Computed values

Crystal; Space group; System; Theory; Result
SiTe₃; P4₁; -; r²SCAN+rVV10; average volume per atom 33.0 Å^3/atom
AgNa₃Pd₂Te₄; Pmn2₁; -; DD-r²SCANH with spin-orbit coupling; computed band-gap energy 1.01 eV
FeMnZr; P3m1; -; DFT-r2SCAN; "maximum local magnetic moment 3.03 μB; μ_0M 0.00 T; Fermi-level spin polarization magnitude 0.00 %; magnetic energy difference ΔE = E_other − E_FM (lowest-energy other order) -8 meV per magnetic atom"
Sr3Tm2Si5; P21/m; -; DFT-r2SCAN; average volume per atom 24.8 Å^3/atom
CaMg₁₂O₁₈V₅; Cm; -; r²SCAN+U; heat of formation -2.78 eV/atom
ZrTi2CdC2; P63/mmc; -; DFT-r2SCAN; bulk modulus 138 GPa
Hg₄O₄Si; P4₂/mmc; -; r²SCAN+rVV10; "calculated density 8.63 g/cm^3; E_hull (compound itself excluded from the hull) 131 meV atom⁻¹; energy of cohesion 3.25 eV/atom"
Mn₃CH; C2; -; DFT-r2SCAN; total magnetic moment per atom 0.00 μ_B/atom
CuMoO₄; Pnma; -; r²SCAN+U+rVV10; "computed minimum vertical gap between the valence and conduction bands 2.17 eV; computed fundamental gap including spin–orbit effects 2.12 eV"
CMnMo; P2/m; -; DFT-r2SCAN; "modulus of rigidity 110 GPa; elastic modulus (E) 282 GPa"
Al₂BeGeN₄; Pc; -; G0W0 from r²SCAN (with r²SCAN's spin-orbit coupling added); "computed direct bandgap E_g,dir (G0W0 with SOC) 5.93 eV; computed offset of the smallest direct gap above the band gap in G0W0 with SOC 0.00 eV"
Bi₂O₆Ru; Pca2₁; -; the learned potential PET-MAD, at its own relaxed structure and not DFT's; "equilibrium volume predicted by a machine-learned interatomic potential 12.80 Å^3/atom; MLIP formation energy (MLIP-relaxed structures) -1.141 eV/atom; ML-potential decomposition energy (negative if stable, all structures relaxed with the same potential) 9 meV atom⁻¹"
Fe₃Nb₂Sn; P6₃/mmc; double counting: fixed, bands: r2scan, kelvin: 600; r²SCAN+DMFT at 600 K with a fixed double counting, paramagnetic; DMFT gap in the paramagnetic phase 0.0 eV
F₂O₄Ru₂V; Pmn2₁; -; r²SCAN+U; average volume per atom 11.0 Å^3/atom
Cu₂F₈Ni; P2₁; -; r²SCAN+U; bulk modulus 69 GPa
Ge₂MoN₄; R3m; -; DFT-r2SCAN; "calculated density 6.08 g/cm^3; E_hull (compound itself excluded from the hull) -49 meV atom⁻¹; energy of cohesion 4.99 eV/atom"